Within DFT (r2SCAN), calcium ferrite-type strontium indate(101) is found to have a surface formation energy of 1.37 J m⁻².
Within r2SCAN+rVV10, ordered MoSe0.5S1.5(001) (space group P2_1/m) is found to have a surface formation energy of 0.19 J m⁻².
LaTlSe2(0001) (space group R-3m) was studied in r2SCAN+rVV10, where its surface formation energy equals 0.31 J m⁻².
The (20-1) surface of BeSiAsP (space group Cc) was studied in r2SCAN+rVV10, where its surface formation energy equals 1.25 J m⁻².